DFT results

According to optB88-vdW//r2SCAN+rVV10, the reaction Mo(CO)6 → Mo(CO)5* + CO* at a full inhibitor layer of benzotriazole (bound by benzotriazole → C6H5N3*; 2.0 per nm²) on clean (110) facet of Mo (1.54 nm² periodic slab model) (remark: not checked against measurements; the inhibitors move aside, over an unknown barrier) has an energy change of reaction from isolated reactants to adsorbed products of -1.65 eV.